DFT results

formula & case & theory & remark & result \\
\hline
β-Si$_{3}$N$_{4}$ (10$\bar{1}$0) facet functionalized with NH$_{2}$ at 4.5/nm² and NH at 4.5/nm² & Cl atom (in Cl3Hf; bonded to Hf) of the adsorbed product of the step N-H* + HfCl4 → N-HfCl3* + HCl, adsorbed at an areal density of 0.76/nm² & PBEsol ΔSCF on r²SCAN+rVV10 geometries & not checked against measurements; the product may have lower forms & core-level Cl 2p3/2 binding-energy shift (relative to Cl bonded to Hf in gaseous HfCl4) -2.36 eV \\
bare a-InGaZnO$_{4}$ & Cl atom (bonded to In, and to In of the surface) of intact adsorbed InCl3, adsorbed at an areal density of 0.86/nm² & HSE06 ΔSCF on r²SCAN+rVV10 geometries & not checked against measurements; one small patch, and a learned potential made the glass & core-level Cl 2p3/2 binding-energy shift (relative to Cl bonded to In in gaseous InCl3) -1.27 eV \\
Ru(0001) with a quarter monolayer of atomic oxygen adsorbed at hcp hollows in a (2×2) arrangement & Cl atom (bonded to Zr, and to 2 Ru of the surface) of intact adsorbed ZrCl4, adsorbed at an areal density of 0.99/nm² & r²SCAN ΔSCF on r²SCAN+rVV10 geometries & not checked against measurements & core-level Cl 2p3/2 binding-energy shift (relative to Cl bonded to Zr in gaseous ZrCl4, after adding the adsorbate-free surface's work function) -1.96 eV; initial-state part of the Cl 2p3/2 shift (relative to Cl bonded to Zr in gaseous ZrCl4, after adding the adsorbate-free surface's work function) 0.73 eV; final-state (screening) part of the Cl 2p3/2 shift (relative to Cl bonded to Zr in gaseous ZrCl4, after adding the adsorbate-free surface's work function) -2.69 eV \\
a-SiO$_{2}$ (4.1 OH/nm²) & Cl atom (in Cl3Si; bonded to Si; one of 3 alike) of the adsorbed product of the step O-H* + Si(nPr)Cl3 → O-SiCl3* + C3H8, adsorbed at an areal density of 0.69/nm² & HSE06 ΔSCF on r²SCAN+rVV10 geometries & not checked against measurements; one small patch, and a learned potential made the glass; the surface is metastable, as it has a lower form; the product may have lower forms & core-level Cl 2p3/2 binding-energy shift (relative to Cl bonded to Si in gaseous Si(nPr)Cl3) 0.10 eV \\
O-covered Ir(111) (0.25 ML, fcc sites, 2×2) & Cl atom (bonded to Si) of intact adsorbed SiHCl3, adsorbed at an areal density of 0.98/nm² & RPBE ΔSCF on r²SCAN+rVV10 geometries & not checked against measurements; partly dissociated, with a bond stretched by over 18%; at best metastable, as a reacted form is lower & core-level Cl 2p3/2 binding-energy shift (relative to Cl bonded to Si in gaseous SiHCl3, after adding the adsorbate-free surface's work function) -3.12 eV \\
hydroxylated (1$\bar{1}$02)-oriented α-Al$_{2}$O$_{3}$ slab with 4.1 singly coordinated and 4.1 bridging OH groups per nm² & Cl atom (in Cl3Hf; bonded to Hf) of the adsorbed product of the step O-H* + HfCl4 → O-HfCl3* + HCl, adsorbed at an areal density of 0.82/nm² & HSE06 ΔSCF on r²SCAN+rVV10 geometries & not checked against measurements; the product may have lower forms & core-level Cl 2p3/2 binding-energy shift (relative to Cl bonded to Hf in gaseous HfCl4) -2.36 eV \\
bare RuAl(110) & Cl atom (bonded to Al and 2 Ru of the surface) of reacted AlCl3 (split into AlCl2 (on Ru) and Cl (on Al and Ru)), coverage 1.00 per nm² & r²SCAN ΔSCF on r²SCAN+rVV10 geometries & not checked against measurements; other products may be lower & core-level Cl 2p3/2 binding-energy shift (relative to Cl bonded to Al in gaseous AlCl3, after adding the adsorbate-free surface's work function) -2.84 eV; initial-state part of the Cl 2p3/2 shift (relative to Cl bonded to Al in gaseous AlCl3, after adding the adsorbate-free surface's work function) 0.60 eV; final-state (screening) part of the Cl 2p3/2 shift (relative to Cl bonded to Al in gaseous AlCl3, after adding the adsorbate-free surface's work function) -3.44 eV \\
clean NiSi(010) (Pnma setting, b the shortest axis) & Cl atom (in Cl2P; bonded to P, and to Ni of the surface) of reacted PCl3 (split into Cl2P (on Ni and Si) and Cl (on Si)), adsorbed at an areal density of 0.89/nm² & r²SCAN ΔSCF on r²SCAN+rVV10 geometries & not checked against measurements; the thin slab distorts; the surface is metastable, as it has a lower form; other products may be lower & core-level Cl 2p3/2 binding-energy shift (relative to Cl bonded to P in gaseous PCl3, after adding the adsorbate-free surface's work function) -2.27 eV; initial-state part of the Cl 2p3/2 shift (relative to Cl bonded to P in gaseous PCl3, after adding the adsorbate-free surface's work function) 0.59 eV; final-state (screening) part of the Cl 2p3/2 shift (relative to Cl bonded to P in gaseous PCl3, after adding the adsorbate-free surface's work function) -2.86 eV \\
uncovered (110) face of tungsten & Cl atom (in Cl3MoO; bonded to Mo, and to 3 W of the surface) of the adsorbed product of the step MoOCl4 → MoOCl3* + Cl*, adsorbed at an areal density of 0.88/nm² & RPBE ΔSCF on r²SCAN+rVV10 geometries & not checked against measurements; not fully relaxed in its magnetic state; the product may have lower forms & core-level Cl 2p3/2 binding-energy shift (relative to Cl bonded to Mo in gaseous MoOCl4, after adding the adsorbate-free surface's work function) -1.35 eV \\
clean (101)-oriented anatase-type TiO$_{2}$ surface & Cl atom (bonded to Ti of the surface) of reacted MoOCl4 (split into Cl3MoO (on O and Ti) and Cl (on Ti)), adsorbed at an areal density of 0.86/nm² & r²SCAN ΔSCF on r²SCAN+rVV10 geometries & not checked against measurements; other products may be lower & core-level Cl 2p3/2 binding-energy shift (relative to Cl bonded to Mo in gaseous MoOCl4) -2.63 eV; initial-state part of the Cl 2p3/2 shift (relative to Cl bonded to Mo in gaseous MoOCl4) -1.50 eV; final-state (screening) part of the Cl 2p3/2 shift (relative to Cl bonded to Mo in gaseous MoOCl4) -1.13 eV \\
Mo(110), with half a layer of O in threefold hollows (2×1) & Cl atom (bonded to 3 Mo of the surface) of reacted MoCl5 (split into Cl4Mo (on Mo and O) and Cl (on Mo)), coverage 0.89 per nm² & RPBE ΔSCF on r²SCAN+rVV10 geometries & not checked against measurements; other products may be lower & core-level Cl 2p3/2 binding-energy shift (relative to Cl bonded to H in gaseous HCl, after adding the adsorbate-free surface's work function) -3.56 eV \\
hydroxylated monoclinic HfO$_{2}$($\bar{1}$11) surface (2.3 terminal OH/nm², 2.3 bridging OH/nm²) & Cl atom (bonded to Mo) of intact adsorbed MoO2Cl2, adsorbed at an areal density of 0.76/nm² & PBEsol ΔSCF on r²SCAN+rVV10 geometries & not checked against measurements & core-level Cl 2p3/2 binding-energy shift (relative to Cl bonded to Mo in gaseous MoO2Cl2) -2.50 eV \\
CoSi$_{2}$(111) (bare, Si-Co-Si termination) & Cl atom (bonded to Al, and to Si of the surface) of intact adsorbed AlMe2Cl, adsorbed at an areal density of 0.91/nm² & r²SCAN ΔSCF on r²SCAN+rVV10 geometries & not checked against measurements; at best metastable, as a reacted form is lower & core-level Cl 2p3/2 binding-energy shift (relative to Cl bonded to Al in gaseous AlMe2Cl, after adding the adsorbate-free surface's work function) -1.20 eV; initial-state part of the Cl 2p3/2 shift (relative to Cl bonded to Al in gaseous AlMe2Cl, after adding the adsorbate-free surface's work function) 1.75 eV; final-state (screening) part of the Cl 2p3/2 shift (relative to Cl bonded to Al in gaseous AlMe2Cl, after adding the adsorbate-free surface's work function) -2.95 eV \\
bare (10$\bar{1}$0) face of AlN & Cl atom (bonded to Al of the surface) of reacted HCl (split into Cl (on Al) and H (on N)), adsorbed at an areal density of 1.08/nm² & r²SCAN ΔSCF on r²SCAN+rVV10 geometries & not checked against measurements; other products may be lower & core-level Cl 2p3/2 binding-energy shift (relative to Cl bonded to H in gaseous HCl) -4.02 eV; initial-state part of the Cl 2p3/2 shift (relative to Cl bonded to H in gaseous HCl) -1.73 eV; final-state (screening) part of the Cl 2p3/2 shift (relative to Cl bonded to H in gaseous HCl) -2.29 eV \\
bare Si(100), with buckled dimers (p(2×2)) & Cl atom (bonded to Si, and to Si of the surface) of intact adsorbed SiMe2Cl2, coverage 0.85 per nm² & r²SCAN ΔSCF on r²SCAN+rVV10 geometries & not checked against measurements; at best metastable, as a reacted form is lower & core-level Cl 2p3/2 binding-energy shift (relative to Cl bonded to Si in gaseous SiMe2Cl2) -0.29 eV; initial-state part of the Cl 2p3/2 shift (relative to Cl bonded to Si in gaseous SiMe2Cl2) 1.96 eV; final-state (screening) part of the Cl 2p3/2 shift (relative to Cl bonded to Si in gaseous SiMe2Cl2) -2.25 eV \\
bare C54-TiSi2(001) & Cl atom (bonded to Ti of the surface) of reacted MoO2Cl2 (split into ClMoO2 (on Si and Ti) and Cl (on Ti)), coverage 0.64 per nm² & PBEsol ΔSCF on r²SCAN+rVV10 geometries & not checked against measurements; the thin slab distorts; the surface is metastable, as it has a lower form; other products may be lower & core-level Cl 2p3/2 binding-energy shift (relative to Cl bonded to Mo in gaseous MoO2Cl2, after adding the adsorbate-free surface's work function) -4.60 eV \\